Computed values

| formula | space group | functional | theoretical band gap [eV] |
|---|---|---|---|
| LiTlF4 | I41/a | HSE06 hybrid DFT | 4.8 |